Simulation summary

compound & symmetry & case & theory & remark & result & observed \\
\hline
wurtzite aluminium antimonide & - & under biaxial strain of +0.5% in the (11$\bar{2}$0) plane & HSE06@PBE & - & calculated min. direct gap 1.568 eV & unstrained AlSb (phase not stated): smallest direct gap 2.3 eV (0 K, at zone centre) \\
BaBrI & F$\bar{4}$3m, cubic & under 8 GPa pressure & MACE-MPA-0+D3(BJ) (machine-learned potential) & - & average volume per atom 35 Å^3/atom & - \\
In$_2$Lu$_3$As$_5$ & C2/m, monoclinic & - & DFT (PBEsol) & - & DOS within ~0.2 eV of E$_F$ 0.213 states/eV per atom & - \\
BiMgSr$_2$O$_6$ & Fm$\bar{3}$m, cubic & - & MACE-MPA-0 (machine-learned potential) & - & lowest zone-center optical phonon frequency (negative if imaginary) -172.6 cm^-1 & - \\
MoWGe$_2$Si$_2$ & Cm, monoclinic & under biaxial strain of -1.2% in the (010) plane & PET-OMAD-S (machine-learned potential) & - & average volume per atom 14 Å^3/atom & - \\
Ga3AlAs3Sb & P3m1 & -1.2% biaxial strain in the (10-10) plane & GFN1-xTB (tight binding) & - & average volume per atom 24 Å^3/atom & - \\
AlCu$_2$Pt & C2/m, monoclinic & -1% [100] uniaxial strain & DFT (PBE) & - & lattice parameter a 9.100 angstrom; unit-cell edge length b 2.799 angstrom; lattice constant c 4.398 angstrom; mass density 10.70 g/cc; average nearest-neighbor distance 2.597 angstrom; minimum first-shell coordination distance d$_{min}$ of Al 2.607 angstrom & - \\
InScSiS & P3m1, trigonal & - & vdW-DF-cx & - & ΔH$_f$ -0.7 eV/atom & - \\
Al$_3$GaN$_4$ & Pm, monoclinic & -3% [100] uniaxial strain & PET-MAD-S 1.6 (machine-learned potential) & - & average volume per atom 10 Å^3/atom & - \\
GaAl$_2$YN$_4$ & Cmmm, orthorhombic & under biaxial strain of +3% in the (010) plane & DFT (PBE) & - & E$_{strain}$ 11.11 meV per atom; direction-averaged in-plane stress σ$_{ip}$ (positive for tension) 5.373 GPa & - \\
CdZnNb2O7 & C2 & - & DFT (PBE) & - & average volume per atom 15 Å^3/atom & - \\
Li2SbAsO6 & R3 & - & r2SCAN meta-GGA & - & average volume per atom 10 Å^3/atom & - \\
LiCaMg2 & P4/mmm & +2.4% biaxial strain in the (001) plane & DFT (PBE) & doubtful & E$_{strain}$ 4.115 meV per atom & - \\
perovskite VSrO$_3$ & - & - & DFT (PBE) & - & DOS within ~0.2 eV of E$_F$ 0.344 states/eV per atom & - \\
VTaO$_5$ & Cmcm, orthorhombic & constrained to the TaNbO$_5$ lattice & HSE06 hybrid DFT & - & calculated min. direct gap 1.171 eV & - \\
CoFe2Pt4Ni5 & Pmm2 & - & MACE-MPA-0 (machine-learned potential) & - & compression modulus 215 GPa & - \\
NbInC$_2$ & P6$_3$mc, hexagonal & - & DFT (PBEsol) & - & average electron effective mass 0.48 mₑ & - \\
MgZnCl4 & - & sheet & DFT (PBE) & - & conduction band minimum below the vacuum level 3.3 eV & - \\
CuSeO$_4$ (copper(II) selenate) & Cmcm, orthorhombic & - & r2SCAN meta-GGA & - & magnetization M 0.2 Bohr magnetons per atom & - \\
Ag$_4$As$_4$Se$_7$S & R3m, rhombohedral & - & DFT (PBEsol) & - & average volume per atom 20 Å^3/atom & - \\
SnSiGe & Cm, monoclinic & under biaxial strain of +1.6% in the (100) plane & HSE06 hybrid DFT & - & calculated band-gap energy 0.4 eV & - \\
Sn$_2$GeSeTe$_2$ & P$\bar{3}$m1, trigonal & under biaxial strain of -1% in the (10$\bar{1}$0) plane & DFT (PBE) & - & lattice constant c 10.54 angstrom; mass density 6.217 g/cc; average nearest-neighbor distance 3.010 angstrom; minimum first-shell coordination distance d$_{min}$ of Sn 3.016 angstrom; maximum first-shell Sn–neighbour separation r$_{max}$ 3.162 angstrom; out-of-plane strain normal to (10$\bar{1}$0) 0.760 % & - \\
TiSF$_2$ & P4/mmm, tetragonal & constrained to the HfSF$_2$ lattice & HSE06 hybrid DFT & - & calculated min. direct gap 0.672 eV & - \\
ZrBaGe$_2$O$_7$ & Imma, orthorhombic & - & DFT (PBE) & doubtful: it includes the strain energy of another functional's geometry & ΔH$_f$ -2.2 eV/atom & - \\